{"formula": "ZrN", "sg": "Fm-3m", "case": "lattice fixed to that of TiN", "measured": "unstrained ZrN (cubic rocksalt, Fm-3m): bulk modulus 249 GPa", "xc": "r2SCAN", "bulk modulus [GPa]": 649}